First-principles data

Formula & Space group & Case & measured & Theory & Remark & Result \\
\hline
wolframite InO4Ta & No. 13 & +1% biaxial strain in the (010) plane & - & HSE06 & - & onset of strong absorption (10 per μm) 5.620 eV; reflectance at 589 nm 12.27 %; refractive index at 589 nm 2.078; extinction coefficient at 589 nm 0.000; refractive index at 193 nm 3.112; extinction coefficient at 193 nm 0.860 \\
orthorhombic perovskite O3ScY & - & -2% uniaxial strain along [001] & - & r2SCAN & - & onset of strong absorption (10 per μm) 5.447 eV; reflectance at 589 nm 12.91 %; refractive index at 589 nm 2.122; extinction coefficient at 589 nm 0.000; refractive index at 193 nm 2.854; extinction coefficient at 193 nm 0.988 \\
LaO3Y & No. 221 & - & - & PBEsol & - & onset of strong absorption (10 per μm) 2.859 eV; reflectance at 589 nm 20.80 %; refractive index at 589 nm 2.676; extinction coefficient at 589 nm 0.029; refractive index at 193 nm 1.643; extinction coefficient at 193 nm 1.228 \\
Al2LaO6Sc & No. 164 & - & - & PBEsol & - & onset of strong absorption (10 per μm) 4.196 eV; reflectance at 589 nm 13.33 %; refractive index at 589 nm 2.150; extinction coefficient at 589 nm 0.000; refractive index at 193 nm 2.518; extinction coefficient at 193 nm 1.004 \\
HfMg2O4 & No. 12 & - & - & HSE06 & - & onset of strong absorption (10 per μm) 6.753 eV; reflectance at 589 nm 7.450 %; refractive index at 589 nm 1.751; extinction coefficient at 589 nm 0.000; refractive index at 193 nm 2.157; extinction coefficient at 193 nm 0.084 \\
B6NP5 & Pmm2 & +1.5% biaxial strain in the (001) plane & - & r2SCAN & - & onset of strong absorption (10 per μm) 3.722 eV; reflectance at 589 nm 26.49 %; refractive index at 589 nm 3.120; extinction coefficient at 589 nm 0.042; refractive index at 193 nm 3.940; extinction coefficient at 193 nm 3.073 \\
LaOS2Sc & No. 129 & on the lattice of LaScOSe2 & - & r2SCAN & - & onset of strong absorption (10 per μm) 2.795 eV; reflectance at 589 nm 22.70 %; refractive index at 589 nm 2.819; extinction coefficient at 589 nm 0.031; refractive index at 193 nm 1.848; extinction coefficient at 193 nm 1.436 \\
Bi2O6PbSr & No. 146 & - & - & PBEsol & - & onset of strong absorption (10 per μm) 1.991 eV; reflectance at 589 nm 24.13 %; refractive index at 589 nm 2.841; extinction coefficient at 589 nm 0.472; refractive index at 193 nm 1.688; extinction coefficient at 193 nm 1.583 \\
AlO2SY & No. 99 & -3.6% biaxial strain in the (001) plane & - & PBE0 & - & onset of strong absorption (10 per μm) 6.110 eV; reflectance at 589 nm 11.66 %; refractive index at 589 nm 2.037; extinction coefficient at 589 nm 0.000; refractive index at 193 nm 2.660; extinction coefficient at 193 nm 0.405 \\
KNb3O9Rb2 & No. 156 & - & - & OFR2 & - & onset of strong absorption (10 per μm) 3.362 eV; reflectance at 589 nm 18.94 %; refractive index at 589 nm 2.541; extinction coefficient at 589 nm 0.000; refractive index at 193 nm 1.545; extinction coefficient at 193 nm 0.335 \\
ordered Cd0.8Zn0.2O & No. 160 & at 2 GPa & - & HSE06 & doubtful: the result may have an error that comes from the set-up or the analysis & onset of strong absorption (10 per μm) 1.514 eV \\
Lu2NbO8V & No. 5 & - & - & HSE06 & - & onset of strong absorption (10 per μm) 4.602 eV; reflectance at 589 nm 15.56 %; refractive index at 589 nm 2.303; extinction coefficient at 589 nm 0.000; refractive index at 193 nm 2.845; extinction coefficient at 193 nm 1.033 \\
wurtzite-stannite Cu2S4SiZn & - & - & - & r2SCAN & - & onset of strong absorption (10 per μm) 3.212 eV; reflectance at 589 nm 23.51 %; refractive index at 589 nm 2.882; extinction coefficient at 589 nm 0.045; refractive index at 193 nm 2.558; extinction coefficient at 193 nm 1.553 \\
orthorhombic GeS & Pnma & +3.6% shear strain between [010] and [001] & unstrained GeS (Pnma): refractive index = 3.5 (single crystal, 298 K, zero-frequency limit, electronic part only) & LDA & - & onset of strong absorption (10 per μm) 1.822 eV; reflectance at 589 nm 43.93 %; refractive index at 589 nm 4.636; refractive index at 193 nm 1.236; extinction coefficient at 193 nm 2.473 \\
CuAu-ordered CuInS2 & - & +0.5% uniaxial strain along [110] & unstrained CuInS2 (chalcopyrite, I-42d): refractive index = 2.6 & rMS-RPBEl & - & onset of strong absorption (10 per μm) 1.692 eV; reflectance at 589 nm 24.76 %; refractive index at 589 nm 2.740; extinction coefficient at 589 nm 0.761; refractive index at 193 nm 1.883; extinction coefficient at 193 nm 1.671 \\
O6Sc3Y & No. 148 & - & - & TASK & - & onset of strong absorption (10 per μm) 5.735 eV; reflectance at 589 nm 9.921 %; refractive index at 589 nm 1.920; extinction coefficient at 589 nm 0.000; refractive index at 193 nm 2.660; extinction coefficient at 193 nm 0.446 \\
SSeSi & No. 14 & - & - & HSE06+D3 & - & onset of strong absorption (10 per μm) 4.379 eV; reflectance at 589 nm 14.79 %; refractive index at 589 nm 2.250; extinction coefficient at 589 nm 0.000; refractive index at 193 nm 2.898; extinction coefficient at 193 nm 1.081 \\
CaS6SnSr4 & No. 12 & - & - & r2SCAN & - & onset of strong absorption (10 per μm) 3.265 eV; reflectance at 589 nm 19.04 %; refractive index at 589 nm 2.549; extinction coefficient at 589 nm 0.000; refractive index at 193 nm 1.889; extinction coefficient at 193 nm 1.261 \\
Ca2O6SbY & No. 225 & - & - & r2SCAN & - & onset of strong absorption (10 per μm) 5.549 eV; reflectance at 589 nm 10.26 %; refractive index at 589 nm 1.942; extinction coefficient at 589 nm 0.000; refractive index at 193 nm 2.706; extinction coefficient at 193 nm 1.198 \\
2H-Se2W & - & - & refractive index = 4.5 (at 589 nm, only one index listed) & mTASK & - & onset of strong absorption (10 per μm) 1.870 eV; reflectance at 589 nm 33.53 %; refractive index at 589 nm 3.666; extinction coefficient at 589 nm 0.539; refractive index at 193 nm 2.413; extinction coefficient at 193 nm 2.330 \\
ordered La2Ti0.5Zr0.5O5 & No. 38 & - & - & PBEsol & - & onset of strong absorption (10 per μm) 3.501 eV; reflectance at 589 nm 14.96 %; refractive index at 589 nm 2.261; extinction coefficient at 589 nm 0.000; refractive index at 193 nm 2.166; extinction coefficient at 193 nm 1.211 \\
ordered Ba0.5Ca0.5Al2O4 & No. 6 & -0.75% biaxial strain in the (100) plane & - & EV93 & - & onset of strong absorption (10 per μm) 5.855 eV; reflectance at 589 nm 8.824 %; refractive index at 589 nm 1.845; extinction coefficient at 589 nm 0.000; refractive index at 193 nm 2.233; extinction coefficient at 193 nm 0.253 \\
Ag2HfRb2Se4 & No. 21 & - & - & HSE06 & - & onset of strong absorption (10 per μm) 3.750 eV; reflectance at 589 nm 15.24 %; refractive index at 589 nm 2.281; extinction coefficient at 589 nm 0.000; refractive index at 193 nm 1.872; extinction coefficient at 193 nm 1.039 \\
Zn3S2Se & P63mc & at 2 GPa & - & GW (G₀W₀@r2SCAN) & - & onset of strong absorption (10 per μm) 4.666 eV; reflectance at 589 nm 16.80 %; refractive index at 589 nm 2.389; extinction coefficient at 589 nm 0.000; refractive index at 193 nm 3.077; extinction coefficient at 193 nm 1.411 \\